Simulation summary

PET-MAD-S 1.6 (machine-learned potential) run on Ir3InAl2 [P4/mmm], (110) surface, 10.5 Å film finished: surface energy γ = 1.94 J m-2
HSE06 run on (100)-oriented Zr2ZnIn surface [#139], 10.8 Å slab (remark: doubtful: it includes the strain energy of another functional's geometry) finished: surface energy γ = 1.55 J m-2
r2SCAN run on Nb3PdS6 [R-3], (11-20) surface, 11.6 Å film finished: surface energy γ = 0.40 J m-2
r2SCAN run on (100)-oriented CaTi2Ir2 surface [#139], 6.3 Å slab finished: surface energy γ = 1.78 J m-2
PBEsol run on (11-20)-oriented alpha-CTa2 surface [#164], 6.2 Å slab finished: surface energy γ = 3.90 J m-2
r2SCAN run on ZnAlAsSe [R3m], (11-20) surface, 6.0 Å film finished: surface energy γ = 0.68 J m-2
r²SCAN+SOC run on (11-20)-oriented Ta4CN3 surface [#187], 5.9 Å slab finished: surface energy γ = 3.20 J m-2
PBEsol run on AuAl [P63/mcm], (0001) surface, 7.1 Å film finished: surface energy γ = 1.09 J m-2
r2SCAN run on (100)-oriented HfPtPd2 surface [#139], 4.0 Å slab finished: surface energy γ = 2.06 J m-2
vdW-DF-C09 run on (100)-oriented Zr2TaSi2 surface [#127], 17.1 Å slab (remark: doubtful: it includes the strain energy of another functional's geometry) finished: surface energy γ = 3.04 J m-2
r2SCAN run on (100)-oriented ordered In0.6Al0.4Sb surface [#44], 6.8 Å slab finished: surface energy γ = 0.54 J m-2
PET-OMat-S (machine-learned potential) run on (100)-oriented ordered In0.2Al0.8As0.6Sb0.4 surface [#5], 14.1 Å slab finished: surface energy γ = 0.98 J m-2
r2SCAN run on (001)-oriented Co3PtNi2 surface [#141], 5.3 Å slab finished: surface energy γ = 2.55 J m-2
vdW-DF2 run on (110)-oriented Hf4CN surface [#109], 8.0 Å slab (remark: doubtful: it includes the strain energy of another functional's geometry) finished: surface energy γ = 1.96 J m-2
r2SCAN run on (100)-oriented Fe4Co3Pd surface [#139], 3.8 Å slab finished: surface energy γ = 2.19 J m-2
PBEsol run on (10-10)-oriented Ti2TaC2N surface [#164], 8.0 Å slab finished: surface energy γ = 3.77 J m-2
r2SCAN run on (110)-oriented Hf3Zr2CN4 surface [#107], 6.8 Å slab finished: surface energy γ = 1.59 J m-2
optB88-vdW run on YScRuAg [P4mm], (110) surface, 4.7 Å film (remark: doubtful: it includes the strain energy of another functional's geometry) finished: surface energy γ = 1.42 J m-2
MS-PBEl run on (111)-oriented Mg6Ga2N surface [#225], 14.9 Å slab (remark: doubtful: it includes the strain energy of another functional's geometry) finished: surface energy γ = 0.74 J m-2
PBEsol run on (010)-oriented HfPdSi2 surface [#26], 20.9 Å slab finished: surface energy γ = 2.61 J m-2
PBEsol run on ScPdIn2 [C2/m], (110) surface, 4.5 Å film finished: surface energy γ = 1.13 J m-2
HSE06 run on (101)-oriented La5In3 surface [#140], 8.3 Å slab (remark: doubtful: it includes the strain energy of another functional's geometry) finished: surface energy γ = 0.85 J m-2
MACE-MPA-0 (machine-learned potential) run on (010)-oriented ordered In0.8Ga0.2P0.8As0.2 surface [#44], 8.2 Å slab finished: surface energy γ = 0.54 J m-2
r²SCAN+SOC run on Sc4Pt2CuZn [R-3m], (11-20) surface, 11.5 Å film (remark: doubtful: it includes the strain energy of another functional's geometry) finished: surface energy γ = 1.35 J m-2